amorphous InGaZnO4, In atom (neighbours O at 2.03, 2.13, 2.18 and 2.20 Å; nearest metal Zn at 3.03 Å; 1.82 Å from the defect) with the most spin in its sphere at an O vacancy (charge +1; the missing O was bonded to 2 In, 1 Ga and 1 Zn; nearest metals In at 1.8 Å, In at 2.1 Å, Ga at 2.1 Å, Zn at 2.7 Å and In at 3.1 Å) | DFT (r2SCAN) (remark: a learned potential made the glass) | s-orbital spin population in the atom's PAW sphere 0.079 electrons | atomic p spin population (PAW sphere) 0.064 electrons | d-orbital spin population in the atom's PAW sphere 0.008 electrons
amorphous In-Ga mixed oxide with a molar In-to-Ga ratio of 3:1, In atom (neighbours O at 2.08, 2.11, 2.16, 2.17 and 2.30 Å; nearest metal In at 3.33 Å; 2.34 Å from the defect) at an O vacancy (charge +1; the missing O was bonded to 3 In; nearest metals In at 2.1 Å, In at 2.3 Å, In at 2.4 Å, In at 2.8 Å and Ga at 3.7 Å) | LAK on r2SCAN geometries (remark: a learned potential made the glass; it may ionize in a larger cell; this form is never the stable one in HSE06) | s-orbital spin population in the atom's PAW sphere 0.021 electrons | atomic p spin population (PAW sphere) 0.018 electrons | d-orbital spin population in the atom's PAW sphere 0.006 electrons